DFT results

| Compound | Space group | Method | Result |
|---|---|---|---|
| MnInCl6 | No. 5 | r2SCAN+U+rVV10 | number of electrons in occupied 3d states per Mn atom 5.1; centre of gravity of the occupied Mn 3d states with respect to the top of the valence band -3.93 eV; number of electrons in occupied 5s states per In atom 0.8; centre of gravity of the occupied In 5s states with respect to the top of the valence band -6.89 eV; number of electrons in occupied 5p states per In atom 1.4; number of electrons in occupied 3p states per Cl atom 5.4 |
| Rb2SnIBr5 | No. 107 | r2SCAN+rVV10 | number of electrons in occupied 4p states per Rb atom 6.0; centre of gravity of the occupied Rb 4p states with respect to the top of the valence band -9.72 eV; number of electrons in occupied 5s states per Sn atom 1.2; centre of gravity of the occupied Sn 5s states with respect to the top of the valence band -7.60 eV; number of electrons in occupied 5p states per Sn atom 2.0; number of electrons in occupied 5p states per I atom 5.3 |
| Sr2YAu4Ga3 | No. 115 | r2SCAN | number of electrons in occupied 4d states per Y atom 2.2; Y 4d-band center vs. E_F (occupied states) -2.51 eV; number of electrons in occupied 5d states per Au atom 9.6; Au 5d-band center vs. E_F (occupied states) -5.08 eV; number of electrons in occupied 4s states per Ga atom 1.5; Ga 4s-band center vs. E_F (occupied states) -6.42 eV |
| ZrCuIn | F-43m | r2SCAN | number of electrons in occupied 5p states per In atom 2.6; In 5p-band center vs. E_F (occupied states) -2.02 eV |
| thallium(I) perchlorate (TlClO4) | No. 62 | r2SCAN | number of electrons in occupied 2p states per O atom 4.7; centre of gravity of the occupied O 2p states with respect to the top of the valence band -2.86 eV |
| Nb4V2Si5 | No. 72 | r2SCAN | number of electrons in occupied 4d states per Nb atom 4.4; Nb 4d-band center vs. E_F (occupied states) -2.80 eV; number of electrons in occupied 3d states per V atom 4.0; V 3d-band center vs. E_F (occupied states) -2.17 eV; number of electrons in occupied 3p states per Si atom 2.8; Si 3p-band center vs. E_F (occupied states) -3.94 eV |
| NbV6Mo2 | C2/m | r2SCAN | number of electrons in occupied 4d states per Nb atom 4.4; Nb 4d-band center vs. E_F (occupied states) -2.08 eV; number of electrons in occupied 3d states per V atom 3.9; V 3d-band center vs. E_F (occupied states) -1.42 eV; number of electrons in occupied 4d states per Mo atom 5.4; Mo 4d-band center vs. E_F (occupied states) -2.20 eV |
| SrHClF2 | No. 11 | r2SCAN | number of electrons in occupied 1s states per H atom 0.3; centre of gravity of the occupied H 1s states with respect to the top of the valence band -7.48 eV; number of electrons in occupied 3p states per Cl atom 5.8; centre of gravity of the occupied Cl 3p states with respect to the top of the valence band -1.08 eV; number of electrons in occupied 2p states per F atom 5.7; centre of gravity of the occupied F 2p states with respect to the top of the valence band -3.72 eV |
| GdZn3As3 | No. 194 | r2SCAN | number of electrons in occupied 5d states per Gd atom 2.0; number of electrons in occupied 4f states per Gd atom 7.1; centre of gravity of the occupied Gd 4f states with respect to the top of the valence band -5.85 eV; number of electrons in occupied 3d states per Zn atom 10; centre of gravity of the occupied Zn 3d states with respect to the top of the valence band -7.54 eV; number of electrons in occupied 4s states per As atom 1.7 |
| Mg7Bi5 | No. 12 | r2SCAN+rVV10 | number of electrons in occupied 6s states per Bi atom 1.9; Bi 6s-band center vs. E_F (occupied states) -10.91 eV; number of electrons in occupied 6p states per Bi atom 4.8; Bi 6p-band center vs. E_F (occupied states) -2.38 eV |
| Cu2CoBr6 | No. 72 | r2SCAN+U+rVV10 | number of electrons in occupied 3d states per Cu atom 9.5; centre of gravity of the occupied Cu 3d states with respect to the top of the valence band -3.39 eV; number of electrons in occupied 3d states per Co atom 7.3; centre of gravity of the occupied Co 3d states with respect to the top of the valence band -3.55 eV; number of electrons in occupied 4p states per Br atom 5.5; centre of gravity of the occupied Br 4p states with respect to the top of the valence band -1.95 eV |
| Rb3TbSc2Se6 | No. 12 | r2SCAN+rVV10 | number of electrons in occupied 4p states per Rb atom 6.0; centre of gravity of the occupied Rb 4p states with respect to the top of the valence band -10.82 eV; number of electrons in occupied 5d states per Tb atom 1.8; number of electrons in occupied 3d states per Sc atom 1.6; number of electrons in occupied 4p states per Se atom 4.9; centre of gravity of the occupied Se 4p states with respect to the top of the valence band -1.78 eV |
| potassium yttrium sulfate (KY(SO4)2) | No. 148 | r2SCAN | number of electrons in occupied 3p states per K atom 6.0; centre of gravity of the occupied K 3p states with respect to the top of the valence band -10.72 eV; number of electrons in occupied 4d states per Y atom 1.1; centre of gravity of the occupied Y 4d states with respect to the top of the valence band -4.01 eV; number of electrons in occupied 3p states per S atom 1.2; centre of gravity of the occupied S 3p states with respect to the top of the valence band -5.95 eV |
| PdBi | P63/mmc | r2SCAN | number of electrons in occupied 4d states per Pd atom 9.3; Pd 4d-band center vs. E_F (occupied states) -3.12 eV; number of electrons in occupied 6s states per Bi atom 1.8; Bi 6s-band center vs. E_F (occupied states) -11.07 eV; number of electrons in occupied 6p states per Bi atom 3.1; Bi 6p-band center vs. E_F (occupied states) -3.24 eV |
| La2Ga | Pnma | r2SCAN | number of electrons in occupied 4p states per Ga atom 2.1; Ga 4p-band center vs. E_F (occupied states) -1.43 eV |
| Y2Ni9Ga | No. 65 | r2SCAN | number of electrons in occupied 4d states per Y atom 2.2; Y 4d-band center vs. E_F (occupied states) -2.77 eV; number of electrons in occupied 3d states per Ni atom 8.9; Ni 3d-band center vs. E_F (occupied states) -1.89 eV; number of electrons in occupied 4s states per Ga atom 1.3; Ga 4s-band center vs. E_F (occupied states) -7.51 eV |
| Sc2TiN3 | No. 139 | r2SCAN | number of electrons in occupied 3d states per Sc atom 1.5; Sc 3d-band center vs. E_F (occupied states) -4.07 eV; number of electrons in occupied 3d states per Ti atom 2.3; Ti 3d-band center vs. E_F (occupied states) -3.86 eV; number of electrons in occupied 2p states per N atom 4.2; N 2p-band center vs. E_F (occupied states) -4.31 eV |
| AcPdScSe3 | No. 11 | r2SCAN | number of electrons in occupied 4d states per Pd atom 9.3; centre of gravity of the occupied Pd 4d states with respect to the top of the valence band -2.27 eV; number of electrons in occupied 3d states per Sc atom 1.7; number of electrons in occupied 6d states per Ac atom 1.9; number of electrons in occupied 5f states per Ac atom 0.4; centre of gravity of the occupied Ac 5f states with respect to the top of the valence band -2.93 eV |
| BaAg2InGe | No. 44 | r2SCAN | number of electrons in occupied 5p states per In atom 2.4; In 5p-band center vs. E_F (occupied states) -2.82 eV; number of electrons in occupied 4s states per Ge atom 1.5; Ge 4s-band center vs. E_F (occupied states) -8.39 eV; number of electrons in occupied 4p states per Ge atom 3.4; Ge 4p-band center vs. E_F (occupied states) -2.47 eV |
| Ba5AgP | P21/m | r2SCAN | number of electrons in occupied 5p states per Ba atom 6.0; Ba 5p-band center vs. E_F (occupied states) -14.59 eV; number of electrons in occupied 4d states per Ag atom 9.9; Ag 4d-band center vs. E_F (occupied states) -4.94 eV; number of electrons in occupied 3p states per P atom 5.0; P 3p-band center vs. E_F (occupied states) -2.21 eV |
| LaZnAl | No. 62 | r2SCAN | number of electrons in occupied 3p states per Al atom 2.6; Al 3p-band center vs. E_F (occupied states) -2.01 eV |
| Hf4RuCu | No. 123 | r2SCAN | number of electrons in occupied 5d states per Hf atom 3.1; Hf 5d-band center vs. E_F (occupied states) -1.74 eV; number of electrons in occupied 4d states per Ru atom 7.4; Ru 4d-band center vs. E_F (occupied states) -2.57 eV; number of electrons in occupied 3d states per Cu atom 9.7; Cu 3d-band center vs. E_F (occupied states) -3.34 eV |
| Eu2PtSi3 | P6/mmm | r2SCAN | number of electrons in occupied 5d states per Eu atom 1.7; Eu 5d-band center vs. E_F (occupied states) -3.08 eV; number of electrons in occupied 4f states per Eu atom 6.8; Eu 4f-band center vs. E_F (occupied states) -0.33 eV; number of electrons in occupied 5d states per Pt atom 9.0; Pt 5d-band center vs. E_F (occupied states) -3.70 eV |
| SrPtZnGa2 | No. 119 | r2SCAN | number of electrons in occupied 4p states per Ga atom 2.7; Ga 4p-band center vs. E_F (occupied states) -2.76 eV |
| KNaHfTe3 | No. 12 | r2SCAN+rVV10 | number of electrons in occupied 3p states per K atom 6.0; centre of gravity of the occupied K 3p states with respect to the top of the valence band -13.93 eV; number of electrons in occupied 5d states per Hf atom 2.6; number of electrons in occupied 5s states per Te atom 1.8; centre of gravity of the occupied Te 5s states with respect to the top of the valence band -10.43 eV; number of electrons in occupied 5p states per Te atom 4.8 |
| C13H11BrO2 | No. 4 | r2SCAN+rVV10 | number of electrons in occupied 2p states per C atom 2.7; centre of gravity of the occupied C 2p states with respect to the top of the valence band -5.25 eV; number of electrons in occupied 1s states per H atom 0.7; centre of gravity of the occupied H 1s states with respect to the top of the valence band -5.61 eV; number of electrons in occupied 2p states per O atom 4.5; centre of gravity of the occupied O 2p states with respect to the top of the valence band -4.20 eV |
| C2H6N8O3 | No. 2 | r2SCAN+rVV10 | number of electrons in occupied 2p states per C atom 1.9; centre of gravity of the occupied C 2p states with respect to the top of the valence band -6.41 eV; number of electrons in occupied 1s states per H atom 0.5; centre of gravity of the occupied H 1s states with respect to the top of the valence band -7.65 eV; number of electrons in occupied 2p states per O atom 4.4; centre of gravity of the occupied O 2p states with respect to the top of the valence band -3.64 eV |
| TiVFeRu | No. 99 | r2SCAN | number of electrons in occupied 3d states per Ti atom 2.9; Ti 3d-band center vs. E_F (occupied states) -2.43 eV; number of electrons in occupied 3d states per V atom 3.8; V 3d-band center vs. E_F (occupied states) -2.56 eV; number of electrons in occupied 3d states per Fe atom 6.8; Fe 3d-band center vs. E_F (occupied states) -2.44 eV |
| Mg4Ag3Ga2 | No. 12 | r2SCAN | number of electrons in occupied 4d states per Ag atom 9.8; Ag 4d-band center vs. E_F (occupied states) -5.41 eV; number of electrons in occupied 4s states per Ga atom 1.6; Ga 4s-band center vs. E_F (occupied states) -6.32 eV; number of electrons in occupied 4p states per Ga atom 3.4; Ga 4p-band center vs. E_F (occupied states) -2.81 eV |
| Pb2(C2O4)Cl2 | No. 12 | r2SCAN | number of electrons in occupied 6s states per Pb atom 1.9; centre of gravity of the occupied Pb 6s states with respect to the top of the valence band -5.47 eV; number of electrons in occupied 6p states per Pb atom 0.9; centre of gravity of the occupied Pb 6p states with respect to the top of the valence band -3.03 eV; number of electrons in occupied 2p states per C atom 1.8; centre of gravity of the occupied C 2p states with respect to the top of the valence band -6.56 eV |
| Mg2In3Sn2 | No. 2 | r2SCAN | number of electrons in occupied 5p states per Sn atom 2.7; Sn 5p-band center vs. E_F (occupied states) -3.05 eV |
| MgCoNiGa | No. 216 | r2SCAN | number of electrons in occupied 3d states per Co atom 8.0; Co 3d-band center vs. E_F (occupied states) -1.75 eV; number of electrons in occupied 3d states per Ni atom 9.0; Ni 3d-band center vs. E_F (occupied states) -1.82 eV; number of electrons in occupied 4s states per Ga atom 1.4; Ga 4s-band center vs. E_F (occupied states) -7.25 eV |